Simulation summary

Compound & Space group & Case & Method & Remark & Result \\
\hline
trigonal BaSi$_{2}$ & P-3m1, No. 164 & (11-20)-plane biaxial strain: -0.75% & DFT-r2SCAN & - & density of states within about 0.2 eV of the Fermi energy 0.291 states/eV per atom; average Fermi velocity 5.693 10⁵ m/s; unscreened plasma energy averaged over polarisation directions 3.546 eV; E(ε) − E(0) 1.077 meV atom⁻¹; half-trace of the in-plane stress tensor (compression negative) -0.861 GPa \\
ZrNbIn intermetallic & I4mm, No. 107 & - & DFT-HSE06 & - & density of states within about 0.2 eV of the Fermi energy 0.760 states/eV per atom; average Fermi velocity 2.851 10⁵ m/s \\
ScNbMn2 & P4/mmm & - & DFT-r2SCAN & - & density of states within about 0.2 eV of the Fermi energy 1.197 states/eV per atom; average Fermi velocity 2.597 10⁵ m/s; near-E$_{F}$ spin polarization -37.65 %; largest local magnetic moment (spin contribution) 3.397 Bohr magnetons \\
AuCu intermetallic & Pm-3m, No. 221 & - & DFT-r2SCAN & - & density of states within about 0.2 eV of the Fermi energy 0.291 states/eV per atom \\
Ga$_{2}$Sb (gallium antimonide) & P6$_{3}$/mmc, No. 194 & - & MVS & doubtful & density of states within about 0.2 eV of the Fermi energy 0.333 states/eV per atom \\
Sr$_{4}$AuGa intermetallic & P4/mmm, No. 123 & - & DFT-r2SCAN & - & density of states within about 0.2 eV of the Fermi energy 0.873 states/eV per atom; unscreened plasma energy averaged over polarisation directions 3.448 eV; basal-plane Drude plasma energy ħω_p 3.568 eV; ω$_{p}$ ∥ c 3.194 eV; direction-averaged ρλ 21.68 10⁻¹⁶ Ω m²; basal-plane ρλ 19.74 10⁻¹⁶ Ω m² \\
MgHf$_{4}$InC$_{2}$ (magnesium hafnium indium carbide) & P-6m2, No. 187 & - & SCAN+rVV10 & - & density of states within about 0.2 eV of the Fermi energy 0.439 states/eV per atom \\
PtNi$_{3}$ intermetallic & R-3m, No. 166 & - & DFT-HSE06 & - & density of states within about 0.2 eV of the Fermi energy 0.327 states/eV per atom; near-E$_{F}$ spin polarization -27.41 %; largest local magnetic moment (spin contribution) 1.128 Bohr magnetons \\